Simulation summary

Compound; System; Method; Remark; Result
gaseous B(SiH3)2; name: bis(silyl)boron; binary-encounter-Bethe (BEB) theory on G0W0 levels//ωB97X-D3(BJ); this method missed its lab check; peak electron-impact TICS 11.9 Å²
gaseous Cr(CO)5(NH3); name: amminepentacarbonylchromium; binary-encounter-Bethe (BEB) theory on G0W0 levels//ωB97X-D3(BJ); not checked against measurements; "peak electron-impact TICS 23.3 Å²; electron energy at the ionization cross section maximum 90 eV"
gaseous Al(vinyl)Cl; name: chloro(vinyl)aluminium; binary-encounter-Bethe (BEB) theory on Hartree-Fock orbitals with an ωB97M-V threshold; this method missed its lab check; peak electron-impact TICS 11.3 Å²
gaseous GaCpCl2; name: dichloro(cyclopentadienyl)gallium; binary-encounter-Bethe (BEB) theory on G0W0 levels//ωB97X-D3(BJ); this method missed its lab check; peak electron-impact TICS 21.1 Å²
gaseous MoF3Cl2; name: dichlorotrifluoromolybdenum; binary-encounter-Bethe (BEB) theory on G0W0 levels//ωB97X-D3(BJ); not checked against measurements; "peak electron-impact TICS 14.0 Å²; electron energy at the ionization cross section maximum 90 eV"
gaseous CFCl; name: chlorofluoromethylene; binary-encounter-Bethe (BEB) theory on G0W0 levels//ωB97X-D3(BJ); this method missed its lab check; peak electron-impact TICS 6.01 Å²
gaseous InH3(OMe2); name: (dimethyl ether)trihydridoindium; binary-encounter-Bethe (BEB) theory on Hartree-Fock orbitals with an ωB97M-V threshold; this method missed its lab check; peak electron-impact TICS 12.4 Å²
gaseous AsBr3; name: arsenic tribromide; binary-encounter-Bethe (BEB) theory on G0W0 levels//ωB97X-D3(BJ); this method missed its lab check; peak electron-impact TICS 16.8 Å²